First-principles data

According to r2SCAN, interstitial C at the Σ5 (210)[001] STGB in L1_2-ordered Al₃Sc (1 solute atom per 1.12 nm²) (remark: not checked against measurements) has an E_seg at the most stable site, relative to a bulk Al₃Sc interstitial site (negative = bound) of -0.41 eV.
At the r2SCAN level, Mo substituting for Si at the coincidence interface of tetragonal MoSi2(110) with Ti(0001) (one antisite defect in every 0.71 nm², 4:9 surface cells coincident, 0.1° twist, Ti lattice strained by 2.8% and 2.5%) (remark: this method missed its lab check; an idealized interface, with no sites tried inside the Ti; a lower, rearranged form isn't counted; the conductor would break within itself first) shows a ΔW_sep per antisite (Rice–Wang, antisite on the Ti fracture surface, negative if embrittling) of 1.65 eV and a change in the work of separation per area (antisite atom on the Ti fracture surface) of 0.37 J/m².